Simulation summary

| crystal | symmetry | theory | remark | formation energy [eV per atom] |
|---|---|---|---|---|
| LaIr3Pt2 | No. 191 | HSE06 hybrid DFT | - | -0.57 |
| CuInGe2O6 | No. 146 | DFT (PBEsol) | - | -1.34 |
| Ga2Al3P2As3 | No. 160 | PET-MAD-S 1.6 (machine-learned potential) | - | -0.58 |
| TiVW2N2 | No. 44 | PET-OMAD-S (machine-learned potential) | - | -0.74 |
| AgTaS3 | No. 63 | r2SCAN meta-GGA | - | -0.80 |
| Sc2Se | No. 186 | HSE06 hybrid DFT | - | -1.12 |
| Ba2CdH6 | Fm-3m | r2SCAN meta-GGA | - | -0.39 |
| K2PbF6 | No. 164 | r2SCAN meta-GGA | - | -2.62 |
| Ga2Al3P3As2 | No. 160 | r2SCAN+rVV10 | - | -0.59 |
| RbPSe3 | No. 71 | r2SCAN meta-GGA | - | -0.65 |
| Mg4IrAgGe2 | No. 187 | r2SCAN meta-GGA | - | -0.26 |
| CsBiSTe | No. 160 | PBEsol+D3(BJ) | doubtful: it includes the strain energy of another functional's geometry | -0.75 |